Calculated properties

* Cd₃MnS₂Se₂ (R-3m, rhombohedral): MACE-MPA-0 (machine-learned potential) minimum optical phonon frequency ω_min at the Γ point (imaginary modes negative) 44.21 cm^-1
* zirconium cobalt nickel silicide (Zr₂Co₃NiSi₄) (C222, orthorhombic): PET-OMat-S (machine-learned potential) minimum optical phonon frequency ω_min at the Γ point (imaginary modes negative) 94.25 cm^-1